Calculations on a Si vacancy near the interface of SiO2 on Si(001) under 1.5% biaxial tension (2.1 Å into Si from interface 1, 4-fold Si-coordinated site) with DFT-HSE06 (remark: one site in one model; a metastable level; the defect moves or rebonds away from this site; includes a wider rearrangement of the stack; this method missed its lab check) yield a thermodynamic charge-state transition energy (+2/+1) from the top of the silicon valence band of 0.20 eV, a trap depth below the Si conduction band, +2/+1 transition of 0.67 eV, an E(+2/+1) − EV, with EV of amorphous SiO2 of 3.71 eV, a conduction band minimum of amorphous SiO2 minus the (+2/+1) charge transition level of 3.76 eV, a thermodynamic charge-state transition energy (+1/0) from the top of the silicon valence band of 0.06 eV and a trap depth below the Si conduction band, +1/0 transition of 0.81 eV.